Computed values

ordered Al0.5In0.5GaNAs [Pm] (+3% biaxial strain in the (001) plane) was studied in DFT (PBEsol) (remark: without LO-TO splitting), where its highest optical phonon frequency at Γ equals 549 1/cm.